Simulation summary

germanium(II) selenide (space group P6_3mc) by PET-MAD-S 1.6 (machine-learned potential) (remark: doubtful: it includes the strain energy of another functional's geometry) => relative energy E_rel (reference: Pmma structure) 229.2 meV per atom